Calculated properties

compound & symmetry & experimental value & method & result \\
\hline
VCl2 & Fd-3m & - & r2SCAN+U & maximum spin polarization of the current over all directions 0.0 %; maximal altermagnetic spin-splitting energy 0.00 eV; average altermagnetic spin splitting 0.000 eV; altermagnetic (AM) stabilisation energy ΔE = min(E$_{non}$-AM) − min(E$_{AM}$) -0.6 meV per magnetic atom \\
Co$_2$(TeO$_3$)Cl$_2$ & P2$_1$/m, No. 11 & - & r2SCAN+U+rVV10 & ρ$_{calc}$ 4.59 g cm⁻³ \\
BePO$_3$F & P222$_1$, No. 17 & - & r2SCAN+rVV10 & net magnetization 0.00 μ_B/atom \\
BaYAgTe3 & Cmcm & - & r2SCAN+rVV10 & net magnetization 0.00 μ_B/atom \\
LuAuTe2 & C2/m & - & r2SCAN+rVV10 & net magnetization 0.00 μ_B/atom \\
strontium orthoarsenate & R$\bar{3}$m, No. 166 & - & DFT (PBE) & average volume per atom 14.4 Å³/atom \\
Si$_2$O$_3$(OH)$_2$·2H$_2$O & Cc, No. 9 & - & the Bethe-Salpeter equation (on r2SCAN's bands) & BSE-calculated electron–hole binding energy of the lowest-lying spin-singlet exciton 1.658 eV; splitting between the lowest singlet and the lowest bright exciton 7 meV; energy of the first non-dark singlet exciton relative to the lowest singlet 0.000 meV; total oscillator strength density of the lowest-lying bright exciton 0.19 per nm³; lowest bright exciton oscillator strength for optimally polarised light 0.6 per nm³; exciton singlet–triplet splitting 261.4 meV \\
trimagnesium dinitride & R$\bar{3}$c, No. 167 & Mg3N2 (anti-bixbyite, Ia-3): band gap 2.8 eV & hybrid DFT (HSE06) & computed minimum direct band gap 2.31 eV \\
MgVNi$_2$Sb$_2$ (magnesium vanadium nickel antimonide) & I$\bar{4}$2d, No. 122 & - & DFT (PBE) & E$_{form}$ -0.29 eV atom⁻¹ \\
V$_2$AsF$_3$ & I4/mmm, No. 139 & - & r2SCAN+U & maximum local moment m$_{max}$ 1.77 μB; magnetization 0.00 T; magnitude of the spin polarization at the Fermi level 0.0 %; energy of the lowest non-ferromagnetic order relative to the ferromagnetic state -48.6 meV per magnetic atom \\
NaNiF3 & Pnma & Néel temperature 149 K (orthorhombic distorted perovskite) & r2SCAN+U fit to orders, Monte Carlo & antiferromagnetic ordering temperature T_N by total-energy mapping 109 K \\
wolframite-type manganese(II) tungstate & - & density 7.15 g/cm³ (huebnerite) & r2SCAN+rVV10 & ρ$_{calc}$ 7.44 g cm⁻³; formation energy with respect to competing phases -101 meV/atom; cohesive energy of the solid 6.22 eV atom⁻¹ \\